amorphous Te49Ge26S25; r2SCAN+rVV10 (remark: a learned potential made the glass); specific heat capacity in the harmonic approximation at 500 K: 0.272 kJ/(kg K); specific heat capacity in the harmonic approximation at 600 K: 0.274 kJ/(kg K)
amorphous Ti40Al33Hf27 oxide; r2SCAN+rVV10 (remark: a learned potential made the glass); specific heat capacity in the harmonic approximation at 500 K: 0.579 kJ/(kg K); specific heat capacity in the harmonic approximation at 600 K: 0.603 kJ/(kg K)
amorphous Al2O3–SiO2–B2O3 (41.1 mol% Al2O3, 45 mol% SiO2, 14 mol% B2O3); r2SCAN+rVV10 (remark: a learned potential made the glass); specific heat capacity in the harmonic approximation at 500 K: 1.03 kJ/(kg K); specific heat capacity in the harmonic approximation at 600 K: 1.10 kJ/(kg K)
amorphous Si0.89B0.11O1.67N0.19; r2SCAN+rVV10 (remark: a learned potential made the glass; the cells have voids); specific heat capacity in the harmonic approximation at 100 K: 0.251 kJ/(kg K); specific heat capacity in the harmonic approximation at 150 K: 0.402 kJ/(kg K); specific heat capacity in the harmonic approximation at 200 K: 0.532 kJ/(kg K); specific heat capacity in the harmonic approximation at 250 K: 0.643 kJ/(kg K); specific heat capacity in the harmonic approximation at room temperature: 0.738 kJ/(kg K); specific heat capacity in the harmonic approximation at 400 K: 0.885 kJ/(kg K)
amorphous Ge35Ga7Se58; r2SCAN+rVV10 (remark: a learned potential made the glass); specific heat capacity in the harmonic approximation at 100 K: 0.224 kJ/(kg K); specific heat capacity in the harmonic approximation at 150 K: 0.270 kJ/(kg K); specific heat capacity in the harmonic approximation at 200 K: 0.292 kJ/(kg K); specific heat capacity in the harmonic approximation at 250 K: 0.304 kJ/(kg K); specific heat capacity in the harmonic approximation at room temperature: 0.311 kJ/(kg K); specific heat capacity in the harmonic approximation at 400 K: 0.318 kJ/(kg K)
amorphous Si92Mg8 oxide; r2SCAN+rVV10 (remark: a learned potential made the glass; the cells have voids); specific heat capacity in the harmonic approximation at 100 K: 0.264 kJ/(kg K); specific heat capacity in the harmonic approximation at 150 K: 0.417 kJ/(kg K); specific heat capacity in the harmonic approximation at 200 K: 0.545 kJ/(kg K); specific heat capacity in the harmonic approximation at 250 K: 0.653 kJ/(kg K); specific heat capacity in the harmonic approximation at room temperature: 0.743 kJ/(kg K); specific heat capacity in the harmonic approximation at 400 K: 0.882 kJ/(kg K)
amorphous In2O3–GeO2–ZnO–Al2O3 (39.3 mol% In2O3, 32.6 mol% GeO2, 19.3 mol% ZnO, 8.9 mol% Al2O3); r2SCAN+rVV10 (remark: a learned potential made the glass); specific heat capacity in the harmonic approximation at 500 K: 0.499 kJ/(kg K); specific heat capacity in the harmonic approximation at 600 K: 0.516 kJ/(kg K)
amorphous Ni34Zr25Ti24P17; DFT-r2SCAN (remark: a learned potential made the glass); specific heat capacity in the harmonic approximation at 500 K: 0.406 kJ/(kg K); specific heat capacity in the harmonic approximation at 600 K: 0.410 kJ/(kg K)
amorphous SnO2-Ga2O3-ZnO (molar ratio 83.4:7:9.6); r2SCAN+rVV10 (remark: a learned potential made the glass); specific heat capacity in the harmonic approximation at 500 K: 0.461 kJ/(kg K); specific heat capacity in the harmonic approximation at 600 K: 0.477 kJ/(kg K)
amorphous HfO2–SrO (69 mol% HfO2, 31 mol% SrO); r2SCAN+rVV10 (remark: a learned potential made the glass); specific heat capacity in the harmonic approximation at 100 K: 0.138 kJ/(kg K); specific heat capacity in the harmonic approximation at 150 K: 0.197 kJ/(kg K); specific heat capacity in the harmonic approximation at 200 K: 0.242 kJ/(kg K); specific heat capacity in the harmonic approximation at 250 K: 0.274 kJ/(kg K); specific heat capacity in the harmonic approximation at room temperature: 0.298 kJ/(kg K); specific heat capacity in the harmonic approximation at 400 K: 0.327 kJ/(kg K)
amorphous Al0.9Si0.1ON0.37; r2SCAN+rVV10 (remark: a learned potential made the glass); specific heat capacity in the harmonic approximation at 500 K: 1.01 kJ/(kg K); specific heat capacity in the harmonic approximation at 600 K: 1.06 kJ/(kg K)
amorphous Hf0.53Zr0.47O1.33N0.44; r2SCAN+rVV10 (remark: a learned potential made the glass); specific heat capacity in the harmonic approximation at 100 K: 0.132 kJ/(kg K); specific heat capacity in the harmonic approximation at 150 K: 0.199 kJ/(kg K); specific heat capacity in the harmonic approximation at 200 K: 0.251 kJ/(kg K); specific heat capacity in the harmonic approximation at 250 K: 0.290 kJ/(kg K); specific heat capacity in the harmonic approximation at room temperature: 0.319 kJ/(kg K); specific heat capacity in the harmonic approximation at 400 K: 0.355 kJ/(kg K)